bcc Mo(100)/cubic Ar(111) interface, coincidence cell 4 by r2SCAN+rVV10 (remark: this method failed a lab check: work of separation) => work of separation 0.175 J m⁻²